Computed values

At the r²SCAN level, trigonal CaLa2Te3 (P-3m1) shows a formation energy of -1.85 eV/atom.
According to r²SCAN, MgCd2HgS4 (I-42m) (-1% biaxial strain in the (001) plane) (remark: without LO-TO splitting) has an ω_max(Γ) of 350 cm-1.